Ca3AlAs3 [Cmce, no. 64] by r²SCAN => mass density 3.50 g/cc, cohesive energy (E_coh) 3.88 eV/atom
SrNbSe3 [Pnma] by r2SCAN+rVV10 => mass density 5.58 g/cc, decomposition energy ΔEd (compound minus competing phases) 155 meV/atom, cohesive energy (E_coh) 4.77 eV/atom, electronic DOS g(EF) 0.46 per eV per atom
Sc6Ge [C2/m, no. 12] by r²SCAN => maximum on-site magnetic moment 0.41 μ_B, volume magnetization μ0M 0.00 T, absolute spin polarisation at the Fermi level 0.00 %, ferromagnetic stabilization energy relative to the lowest competing magnetic order -14 meV per magnetic atom
Y4O5 [C2/m] by r²SCAN => magnetic moment 0.00 μB per atom
SrLaTi2O5F [Pmc21, no. 26] by r²SCAN => maximum on-site magnetic moment 0.59 μ_B, volume magnetization μ0M 0.00 T, absolute spin polarisation at the Fermi level 0.00 %
Mn2BiSb [Pmmn] by r2SCAN with spin-orbit coupling, self-consistent => self-consistent r2SCAN magnetocrystalline anisotropy constant K 2.33 MJ/m³, self-consistent r2SCAN magnetic anisotropy energy per magnetic atom 0.668 meV
ScMgNi5 [R-3m, no. 166] by r²SCAN (remark: the magnetic order is undecided) => maximum on-site magnetic moment 0.52 μ_B, volume magnetization μ0M 0.16 T, absolute spin polarisation at the Fermi level 38 %, ferromagnetic stabilization energy relative to the lowest competing magnetic order 0.0 meV per magnetic atom
LiCa6Ni3O12 [R32, no. 155] by r²SCAN => atomic volume 11.1 Å^3/atom
GaAlTeSe2 [Cc, no. 9] by r2SCAN+rVV10 => shear modulus G 23 GPa, Young modulus 58 GPa
Ag2HgMoS4 [I-42m, no. 121] by r²SCAN => atomic volume 24.2 Å^3/atom
MgScAlSiN4 [Pc, no. 7] by HSE06 => theoretical minimum direct energy gap 4.83 eV
Lu6Co19Ru4 [F-43m, no. 216] by r²SCAN => formation energy per atom -0.16 eV/atom